First-principles data

RPBE//rev-vdW-DF2 gives the reaction SiH2CH3* → CH3* + SiH2* on Si/Ti-terminated Ti5Si3(0001) (remark: not checked against measurements; the program warned about an electronic state) an energy of reaction with all species adsorbed separately of 0.09 eV.

r2SCAN+rVV10 predicts that the etch step (*N)SiF3 + ClF3(g) → *N(ClF2) + SiF4(g) (ClF3 breaking the last Si-N back bond; once the site has reacted with 2 HF) on β-Si3N4(0001) with 6.0 NH2 and 6.0 NH per nm² (1.50 nm² cell) (remark: not checked against measurements) has a reaction energy ΔE = E(separated products) − E(separated reactants) of -2.54 eV.

rev-vdW-DF2 on r2SCAN+rVV10 geometries gives the reaction Si-O + H2S → Si-SH + H-O of one molecule with one Si-O bond in amorphous Si2N2O (at one 1.61 Å bond picked as typical, with the attacked Si bonded to 1 O and 3 N, and the leaving O to 2 Si at an angle of 163° to the bond) (remark: the same calculation in r2SCAN+rVV10 missed its lab check on reaction energies; a learned potential made the glass; other bonds change too) an E(product) − E(empty glass) − E(free molecule) of 2.75 eV.

r2SCAN+rVV10 gives the reaction Si-N + HBr → Si-Br + H-N of one molecule with one Si-N bond in hydrogenated silicon-rich silicon nitride (SRN, a-SiN:H, H atomic fraction 13%) represented by Si₅₂N₅₆H₁₆ (at one 1.82 Å bond picked as typical, with the attacked Si bonded to 3 N and 1 Si, and the leaving N to 3 Si at angles of 104° and 113° to the bond) (remark: this method missed its lab check on reaction energies; the glass is a bond-switching model; the molecule falls apart with no barrier; the attacked bond doesn't fully break) an E(product) − E(empty glass) − E(free molecule) of 0.05 eV.

rev-vdW-DF2 predicts that adsorbed AlHI → adsorbed AlH + adsorbed I on η2-CuAl(001) with Al/Cu termination, lattice axes labelled so that b < c < a (remark: this method puts whole depositions too far uphill) has an energy of reaction with all species adsorbed separately of -0.19 eV.

RPBE//rev-vdW-DF2 gives the reaction AlH3Cl* → AlH3* + Cl* on Al-terminated Ni2Al3(10-11) (remark: this method puts whole depositions too far uphill) an energy of reaction with all species adsorbed separately of -0.10 eV.

RPBE//rev-vdW-DF2 gives Ir(CH₂CHCH₂)(CO)₃(ads) → Ir(CH₂CHCH)(CO)₃(ads) + H(ads) on the Ir(111) surface (remark: this method puts whole depositions too far uphill; a bond is so stretched that an adsorbate may be little more than its pieces; a ligand is bound by another atom than usual) an energy of reaction with all species adsorbed separately of 0.11 eV.

rev-vdW-DF2 predicts that the reaction Al(CH3CH(CH2)CH3)2* + Ni(tmeda)Cl2* → Al(CH3CH(CH2)CH3)2Cl* + Ni(tmeda)Cl* on Al-terminated NiAl(100) (tmeda: tetramethylethylenediamine) (remark: this method puts whole depositions too far uphill) has an energy of reaction with all species adsorbed separately of -0.10 eV.

rev-vdW-DF2 gives the surface reaction CH₃C(ads) + O(ads) → CH₂C(ads) + OH(ads) on Rh(100) (remark: not checked against measurements) an energy of reaction with all species adsorbed separately of 0.11 eV.

rev-vdW-DF2 gives the reaction Ru(C2H5)Cp(CO)2* + O* → Ru(C2H5)(CO)2* + cyclo[CH(O)CHCHCHCH]* on Ru(10-11) (remark: this method puts whole depositions too far uphill) an energy of reaction with all species adsorbed separately of -0.25 eV.

rev-vdW-DF2 gives CH₃* dissociating into CH₂* and H* on Al/Sc-terminated Al₃Sc (111) precovered with 8.6 CH₃ per square nanometre (slab area 1.16 × 10⁻¹⁴ cm² per cell) (remark: not checked against measurements) an energy of reaction with all species adsorbed separately of -0.09 eV.

rev-vdW-DF2 predicts that the RhCl(CO)* → RhCl* + CO* step on MnP-type RhSi(011) (setting b < a < c) with Si termination and 15.2 Si atoms nm⁻² of precoverage (slab area 1.58 × 10⁻¹⁴ cm² per cell) (remark: this method puts whole depositions too far uphill; an adsorbed state may be short-lived; the surface itself rearranges) has an energy of reaction with all species adsorbed separately of 0.34 eV.

rev-vdW-DF2 predicts that the reaction HfI4* + SiCl3* → HfI3* + SiCl3I* on Si-terminated HfSi(210) (axes b < c < a) (remark: this method puts whole depositions too far uphill; an adsorbate has partly split) has an energy of reaction with all species adsorbed separately of 0.98 eV.

r2SCAN+rVV10 predicts that the reaction Al-O + H2 → Al-H + H-O of one molecule with one Al-O bond in amorphous Zr2Al2O7 (lowest found in a search over such bonds) (remark: this method missed its lab check on reaction energies; a learned potential made the glass; the search is unsure in glasses with a metal) has an E(product) − E(empty glass) − E(free molecule) of 0.77 eV.

rev-vdW-DF2 predicts that the cleavage of SiHCl₃* into SiHCl₂* and Cl* on the (100) face of Co/Si-terminated CoSi predosed with 0.6 iPr-dad per square nanometre (1.56 nm² cell, iPr-dad: 1,4-diisopropyl-1,4-diazabutadiene) (remark: not checked against measurements) has an energy of reaction with all species adsorbed separately of -0.35 eV.

HSE06-D3(BJ)//r2SCAN+rVV10 gives the reaction Sn-O-H* + ZrCl4 → Sn-O-ZrCl3* + HCl (next cycle's ligand exchange; following O-H* + SnCl4 → O-SnCl3* + HCl and then O-SnCl3* + H2O → O-SnCl2(OH)* + HCl and then O-SnCl2(OH)* + H2O → O-SnCl(OH)2* + HCl and then O-SnCl(OH)2* + H2O → O-Sn(OH)3* + HCl; the grafted Sn is bonded to one O and one OH of the surface) on α-cristobalite SiO₂(101) with a single-silanol surface concentration of 4.9 × 10¹⁴ cm⁻² (simulation box cross-sectional area: 1.63 nm2) (remark: not checked against measurements; the starting surface has a lower form) a reaction energy after byproduct desorption, relative to the separated reactants of -0.42 eV, a ΔE_rxn (separated reactants → separated products, best site found) of -0.67 eV, a reaction energy ΔEr before product desorption, referenced to the separated reactants of -0.81 eV and a desorption energy of the gaseous byproduct of 0.39 eV.

r2SCAN+rVV10//rev-vdW-DF2 predicts that Al(N(CH₃)₂)F_ads → Al(N(CH₃)₂)_ads + F_ads on Al-terminated D023-ZrAl₃(110) (remark: this method puts whole depositions too far uphill) has an energy of reaction with all species adsorbed separately of 0.44 eV.

rev-vdW-DF2//r2SCAN+rVV10 gives the etch step (*Ge)GeBr3 + HBr(g) → *GeH + GeBr4(g) (HBr breaking the last Ge-Ge back bond; once the site has reacted with 2 Br2) on Br/Ge(100)-(2×1) with Br-Ge-Ge-Br dimers (simulation box with 1.28 nm² in-plane area) (remark: not checked against measurements; includes the strain of a crowded layer; may include the relief of strain in an etched pit; other bonds change too) a reaction energy ΔEr (free reactants → free products) of -1.82 eV, a reaction energy before product desorption (relative to isolated reactants) of -2.17 eV and a desorption energy E_des of the volatile product of 0.35 eV.

r2SCAN+rVV10//rev-vdW-DF2 gives the dissociation C₂H₂* → CHC* + H* on the mixed Ru/Si-terminated RuSi(110) surface (CsCl structure) precovered with 9.3 SiCl per nm² (slab area 0.97 × 10⁻¹⁴ cm² per cell) (remark: not checked against measurements; the surface itself rearranges; the layer rearranges into a lower form than its reference; an adsorbed state may be short-lived; the layer has a lower arrangement that the search missed; the products may have a lower form, or attract) an energy of reaction with all species adsorbed separately of 1.41 eV.

optB88-vdW//rev-vdW-DF2 gives the bond scission of adsorbed SiH₃SiH₂ that gives SiH₃* and SiH₂* on the Si-terminated (110) surface of Mo₅Si₃ (remark: not checked against measurements) an energy of reaction with all species adsorbed separately of -0.79 eV.

ωB97M-V//r2SCAN+rVV10 gives the ligand transfer F* + TiCl4 → Cl* + TiFCl3, which hands Cl to a top Al atom (originally bonded to 5 F; already with 2 Cl in place of as many F) on α-AlF3(01-12) at its fivefold site (1.92 nm² cell) (remark: not checked against measurements; other bonds change too; the ligand ends on another atom) a reaction energy ΔE = E(separated products) − E(separated reactants) of -0.02 eV.

optB88-vdW//rev-vdW-DF2 predicts that CH₂CHNH₂* dissociation to CHCHNH₂* and H* on NiSi(010) with mixed Ni/Si termination (indexed with b < a < c) (remark: not checked against measurements) has an energy of reaction with all species adsorbed separately of 0.60 eV.

r2SCAN+rVV10//rev-vdW-DF2 predicts that the reaction MoO2Br* → MoO2* + Br* on Mo/Si-terminated tetragonal MoSi2(110) (remark: this method puts whole depositions too far uphill) has an energy of reaction with all species adsorbed separately of 0.08 eV.

r2SCAN+rVV10 gives the reaction Zr-O + H2S → Zr-SH + H-O of one molecule with one Zr-O bond in amorphous ZrO₂ network (site: one bond selected for low TS energy, length: 2.23 Å, attacked Zr neighbours: 6 O, leaving O neighbours: 4 Zr, angles to the bond at O: 96°, 100°, 121°) (remark: this method missed its lab check on reaction energies; a learned potential made the glass; other bonds change too; the search is unsure in glasses with a metal; the attacked bond doesn't fully break) an E(product) − E(empty glass) − E(free molecule) of 0.33 eV.